DFT results

r2SCAN run on Ti6WO12 [R-3] finished: largest local magnetic moment (spin contribution) = 1.156 Bohr magnetons
HSE06 run on La2YSnN [P2/m] finished: near-Fermi-level density of states (DOS, window half-width ≈ 0.4 eV) = 0.574 states/eV per atom
LDA run on HfVS4 [P-3m1], Bi substituting for Hf, 1 in 6 (remark: doubtful: it includes the strain energy of another functional's geometry) finished: substitution energy E_sub = 5.8 eV
r2SCAN run on Fe2Zr2CSi2 (100) surface [C2/m, no. 12], 7.9 Å thin film (remark: doubtful) finished: vacuum work function = 3.9 eV
HISS run on neodymium scandate [Pnma, no. 62] finished: net magnetization = 0.6 μB/atom
PBEsol run on Y3BiTe2 [C2/m, no. 12], Gd_Y center (site 2 of 2), substitution level 1/15 finished: a-axis length = 7.506 angstrom, lattice parameter b = 13.00 angstrom, length of lattice vector c = 4.352 angstrom, ⟨d_NN⟩ (dopant site, 6-fold coordination) = 3.088 angstrom, relative change in volume per atom = 0.232 %
LDA run on WAl, film with its surfaces parallel to the (001) planes, around 11 angstroms thick, outermost aluminum swapped out for nickel finished: calculated energy band gap = 0.0 eV
rMS-RPBEl run on PdO2F2 [P-1, no. 2], V_F (q = 0) center (site 2 of 2), 30-site supercell, all Δμ = 0 relative to the elemental phases (remark: doubtful: it includes the strain energy of another functional's geometry) finished: formation energy = 2.5 eV